Crystal; Symmetry; Theory; Computed band gap [eV]
TaSbNbVO10; Pm; DFT-PBE; 0.89